Simulation summary

We ran r2SCAN on CaCuCrSe3 [P21/m] and found that its n-type DOS effective mass is 2.6 m_e, its Nc at room temperature is 1e+20 cm⁻³, its E(next same-spin CB) − E(lowest CB) is 0.15 eV, its hole eff. mass is 0.83 m_e, its density-of-states mass md* for holes is 1.9 m_e and its effective valence band density of states (300 K) is 6.4e+19 cm⁻³.

When BaZn₂AlSn intermetallic [No. 107] is calculated with r2SCAN (remark: metallic, and in good metals electrons carry most of the heat), the electron thermal conductivity ke at room temperature (WF law) is 27 W/(m K), the bulk/shear modulus ratio is 1.88, the longitudinal sound velocity is 3.90 km/s, the shear sound velocity is 2.17 km/s, the Debye sound velocity vD is 2.42 km/s, the Debye temperature (ΘD) is 249 K and the minimum lattice thermal conductivity κ_min is 0.55 W/(m K).

When rubidium bismuth mercury bromide (RbBiHg₂Br₈) [No. 2] is calculated with r2SCAN+rVV10, the magnitude of CQ(Bi) is 145 MHz and the highest-frequency Bi NQR line is 23.7 MHz.

We ran r2SCAN on IrPd₇Pt₄ intermetallic [No. 164] and found that its average volume per atom is 14.9 Å³ per atom.

When potassium ruthenium oxide (KRu₂O₈) [No. 12] is calculated with r2SCAN, the worst-axis resistivity scaling figure of merit ρ0 × λ is 99.9 ×10⁻¹⁶ Ω m² and the current spin polarization is 100 %.

When ruthenium zinc silicide (Ru₂ZnSi) [No. 63] is calculated with r2SCAN, the principal component of the electric field gradient at the ruthenium site is -2.17 ×10²¹ V/m², the ηQ(Ru) is 0.44, the magnitude of CQ(Ru) is 24.1 MHz, the highest-frequency Ru NQR line is 6.98 MHz, the principal component of the electric field gradient at the zinc site is -1.12 ×10²¹ V/m² and the ηQ(Zn) is 0.25.

When NdCu₄Au intermetallic [No. 216] is calculated with r2SCAN, the absorptive part of the interband relative permittivity at 0.5 eV is 162, the absorptive part of the interband relative permittivity at 0.75 eV is 56, the absorptive part of the interband relative permittivity at 1 eV is 28, the absorptive part of the interband relative permittivity at 1.25 eV is 10, the absorptive part of the interband relative permittivity at 1.5 eV is 5.7 and the absorptive part of the interband relative permittivity at 2 eV is 17.

We ran r2SCAN+rVV10 on the 119Sn Mössbauer spectrum of thallium tin sulfide (Tl₂SnS₃) [No. 2] and found that its Sn isomer shift relative to CaSnO₃ or SnO₂ is 1.36 mm/s, its tin quadrupole splitting Δ is -1.09 mm/s, its principal component of the electric field gradient at the tin site is 11.7 ×10²¹ V/m² and its ηQ(Sn) is 0.90.

When calcium zinc germanide (CaZn₂Ge₂) [No. 139] is calculated with r2SCAN, the principal component of the electric field gradient at the calcium site is 0.78 ×10²¹ V/m², the ηQ(Ca) is 0.00, the magnitude of CQ(Ca) is 0.767 MHz, the highest-frequency Ca NQR line is 0.164 MHz, the principal component of the electric field gradient at the zinc site is -2.20 ×10²¹ V/m² and the ηQ(Zn) is 0.00.

When NaBa2OsO6 [Fm-3m] is calculated with r2SCAN, the real dielectric function ε1(633 nm) is 7.0 and the imaginary part of the dielectric function at 633 nm is 0.31.

When Sn₂₁O₆(OH)₁₄Cl₁₆ [No. 155] is calculated with r2SCAN shifted to the HSE06 gap, the photon energy at which the direct absorption coefficient reaches 1 μm⁻¹ is 4.00 eV, the theoretical excess of the optical onset over the energy gap is 0.03 eV, the photon energy at which the direct absorption coefficient reaches 10 μm⁻¹ is 4.23 eV, the linear absorption coefficient (direct transitions, 589 nm) is 0.00 per μm and the η_max of an ideal 0.5 μm thick solar cell (direct transitions only) is 0.0 %.

We ran r2SCAN on YNi6As4 [P-6m2] and found that its mean imaginary part of the interband dielectric function from 800 to 2500 nm is 37.

When PdAsSe [P21/c] is calculated with r2SCAN, the absorption cross section per particle volume (C_abs/V) for a small sphere immersed in water, 400 to 700 nm is 14 μm²/μm³ and the absorption cross section per particle volume (C_abs/V) for a small sphere immersed in water, 700 to 1350 nm is 7.1 μm²/μm³.

When V5CoRu6 [Cmmm] is calculated with r2SCAN + SOC, the mL(Co) with spins along the a direction is 0.075 μ_B and the orbital moment of Co for c-axis magnetisation is 0.077 μ_B.

When YFe₃Co₂ intermetallic [No. 191] is calculated with r2SCAN, the plasma frequency is 4.47 eV, the r.m.s. Fermi speed is 4.53 ×10⁵ m/s, the ρ·λ is 13.3 ×10⁻¹⁶ Ω m², the minimum plasma energy ħω_p is 4.24 eV, the ħω_p (max) is 4.90 eV and the product of resistivity and electron mean free path along the most favourable axis is 11.1 ×10⁻¹⁶ Ω m².

We ran r2SCAN on Ca4Pt [I41/amd] and found that its K0 is 28 GPa.